Computed values

formula  symmetry  theory  remark  formation energy referenced to the P-6m2 phases of Be3La2P4 and Be3La2As4 [meV per atom]
hexagonal Be3La2AsP3  P-6m2  GGA-PBEsol  doubtful: it includes the strain energy of another functional's geometry  -2.934